[HSE06] InGaZnO4 (IGZO) (P2/m), Sn–Sn complex (Sn_In–Sn_In), ordered alloy phase: spin magnetic moment in the +2 charge state = 0 μB
[HSE06] 4H-silicon carbide (P6_3mc), Sc–Sc complex (Sc_Si–Sc_Si) (remark: shallow levels aren't counted): highest stable q = 0 e, lower limit of the stable charge-state range = -2 e
[r2SCAN with HSE06 band edges] GaInAg2O4 (P-3m1), vacant Ga site (Va_Ga), atomic chemical potentials pinned by the products of host decomposition (remark: further charges may be stable): charge-state +1 formation energy (E_F at the VB maximum) = 4.75 eV, charge-state -1 formation energy (E_F at the VB maximum) = 5.72 eV, charge-state -2 formation energy (E_F at the VB maximum) = 6.24 eV, charge-state -3 formation energy (E_F at the VB maximum) = 7.52 eV
[r2SCAN] Ca2Pd2Ga (C2/c), neutral Ca vacancy, Ca-rich: formation energy without structural relaxation = 2.72 eV, change in net magnetisation = 0.0 μB
[r2SCAN] AuSrBaGe2Si(111) slab (Fmmm), outermost layer AuGe, subsurface BaSr: Δz of surface Au (positive away from the slab center) = -0.47 angstrom, Δz of surface Ge (positive away from the slab center) = 0.02 angstrom
[r2SCAN+rVV10] Yb2PbS4(110) slab (Pnma), outermost layer half a plane of S, subsurface YbS, YbS, Pb2S2, YbS, YbS and 2 S: mean of the two principal surface stresses (tension positive) = 0.6 N/m
[r2SCAN with HSE06 band edges] CaMg(AsO4)F (C2/c), La on Ca's site, in the growth that favours it most: formation energy ΔE_f with the Fermi level at the center of the bandgap = -0.34 eV
[r2SCAN with HSE06 band edges] Pb5ZrTi4O15 (Cmm2), O vacancy, site 2b at 0 0.5 0.89 (remark: further charges may be stable): emission FWHM at 300 K for hole capture in charge state +1 = 0.51 eV
[HSE06] Zn2MgN2(10-11) slab (P-3m1), outermost layer Zn, subsurface N, from the bulk band edges: electron affinity (EA) = 2.76 eV
[r2SCAN] InZn3Sr3(100) slab (Cmcm), outermost layer InZn3Sr3, subsurface InZn3Sr3: mean of the two principal surface stresses (tension positive) = 0.7 N/m
[r2SCAN] NbTa12O33 (C2): magnetic moment per atom = 0.02 μ_B/atom
[HSE06] antifluorite beryllium carbide, Ga dopant on a Be site (Ga_Be): trap level E_t − E_v (+1/0) = 1.89 eV, trap depth E_c − E_t (+1/0) = 0.02 eV
[r2SCAN+rVV10] C6H12N2O6P2Zn2(001) slab (P2_1/c), outermost layer Zn, subsurface O, from the bulk band edges: electron affinity (EA) = 1.59 eV
[r2SCAN] Nb0.233Zr0.767C (Fm-3m), random alloy: average volume per atom = 12.6 Å3/atom
[r2SCAN with HSE06 band edges] TiSrN2 (P4/nmm), Ti-on-Sr antisite (Ti_Sr), in the growth limit that most favours this defect (remark: further charges may be stable): formation energy ΔE_f with the Fermi level at the center of the bandgap = 1.53 eV
[r2SCAN with HSE06 band edges] MgSe2O5 (Pbcn), Cu on Mg's site (remark: further charges may be stable): zero-phonon line (ZPL) for hole capture at q = -1 = 2.71 eV, lattice relaxation energy for hole capture by the -1 charge state = 0.72 eV, average vibrational quantum for hole capture by a center of charge -1 = 61 meV, HR factor S, lower limit (h⁺ capture, charge state -1) = 11.8, classical barrier ΔE_b for non-radiative hole capture in the -1 charge state = 1.39 eV, photoluminescence peak energy for radiative recombination of a valence-band hole with the defect in charge state -1 = 2.00 eV
[r2SCAN+rVV10] NbFeS5 (P2_1/m): E_exf = 24.7 meV Å⁻², exfoliation energy per atom = 61 meV/atom, monolayer density of states at the Fermi level = 0.36 per eV per atom, monolayer work function = 5.18 eV, layer height h from lowest to highest nucleus = 7.16 angstrom
[r2SCAN+rVV10] C3H6MnN4O4(110) slab (Pca2_1), outermost layer H, subsurface H3O, from the bulk band edges: ionization potential = 5.42 eV
[r2SCAN] Zn4P6N12Se(100) slab (I-43m), outermost layer 4 N, subsurface 2 Zn, from the bulk band edges: ionization potential = 7.23 eV
[r2SCAN] BaGe4O9 (barium tetragermanate) (P321): energy above the hull (EAH) = 0.0 meV/atom, cohesive energy = 5.18 eV/atom, mass per unit volume = 5.10 g cm⁻³ [experiment: BaGe4O9 (hexagonal): density 5.09 g/cm³]
[r2SCAN with HSE06 band edges] HgMgSi2P4 (I-4): p-type pinning level above the valence band edge = 0.51 eV, n-type Fermi-level limit below the conduction band edge = 0.21 eV
[r2SCAN] Ga5FeU(112) slab (P4/mmm), outermost layer 2 Ga, subsurface UFeGa: mean of the two principal surface stresses (tension positive) = 0.7 N/m
[r2SCAN with HSE06 band edges] Zn7MgO8 (P3m1), Li dopant on a Mg site (Li_Mg), in the growth limit that most favours this defect (remark: further charges may be stable): charge-state +1 formation energy (E_F at the VB maximum) = 2.03 eV, charge-state 0 formation energy (E_F at the VB maximum) = 1.49 eV, charge-state -1 formation energy (E_F at the VB maximum) = 2.07 eV
[r2SCAN with HSE06 band edges] Mg3HgS4 (Pmn21), S on Hg's site, in the growth that favours it most: charge-state +3 formation energy (E_F at the VB maximum) = 1.02 eV, charge-state +2 formation energy (E_F at the VB maximum) = 0.84 eV, charge-state +1 formation energy (E_F at the VB maximum) = 1.28 eV, charge-state 0 formation energy (E_F at the VB maximum) = 2.20 eV, charge-state -1 formation energy (E_F at the VB maximum) = 4.29 eV, charge-state -2 formation energy (E_F at the VB maximum) = 6.53 eV
[DD-RSH-CAM] 2H-WS2 (P63/mmc), interstitial Al (remark: further charges may be stable): trap level E_t − E_v (+3/+2) = 0.06 eV, trap depth E_c − E_t (+3/+2) = 1.56 eV, trap level E_t − E_v (+2/+1) = 0.39 eV, trap depth E_c − E_t (+2/+1) = 1.23 eV, trap level E_t − E_v (+1/0) = 1.54 eV, trap depth E_c − E_t (+1/0) = 0.08 eV
[r2SCAN with HSE06 band edges] skutterudite CoAs3 (Im-3), Te on As's site, in the growth that favours it most (remark: further charges may be stable): formation energy ΔE_f with the Fermi level at the center of the bandgap = 1.04 eV
[HSE06] Th2S5 (Pbcn), As dopant on a S site (As_S), 8d: 0.1, 0.4, 0.15 (remark: further charges may be stable): trap level E_t − E_v (+3/0) = 0.54 eV, trap depth E_c − E_t (+3/0) = 2.20 eV, trap level E_t − E_v (0/-1) = 0.65 eV, trap depth E_c − E_t (0/-1) = 2.09 eV
[r2SCAN] kagome Fe3Sn2 (R-3m), neutral Fe vacancy, Fe-rich: defect formation energy = 0.70 eV
[r2SCAN with HSE06 band edges] Ba2MgB2O6 (R-3m), O interstitial (O_i) (remark: further charges may be stable): ZPL energy for electron capture by the -1 charge state = 4.32 eV, reorganization energy for electron capture by the q = -1 defect = 1.34 eV, mean phonon energy of the q → q − 1 electron-capture transition with q = -1 = 91 meV, lower bound to the Huang-Rhys S factor for electron capture at a centre in charge state -1 = 14.7, classical electron capture barrier for charge state -1 = 1.66 eV, E_em (radiative e⁻ capture, initial charge -1) = 2.98 eV
[HSE06] AgP15(1-11) slab (P-1), outermost layer 3 P, subsurface 3 P and 3 P, from the bulk band edges: electron affinity (EA) = 3.91 eV
[r2SCAN] D03 Mg3La(110) slab, outermost layer Mg3La, subsurface Mg3La: mean of the two principal surface stresses (tension positive) = 0.7 N/m
[r2SCAN+rVV10 with HSE06 band edges] Cd2MgTe3 (Cc), F dopant on a Te site (F_Te), Wyckoff position 4a (0.38, 0.42, 0.13): ZPL energy for electron capture by the 0 charge state = 1.22 eV, reorganization energy for electron capture by the q = 0 defect = 1.44 eV, mean phonon energy of the q → q − 1 electron-capture transition with q = 0 = 8 meV, lower bound to the Huang-Rhys S factor for electron capture at a centre in charge state 0 = 170.6, classical electron capture barrier for charge state 0 = 0.01 eV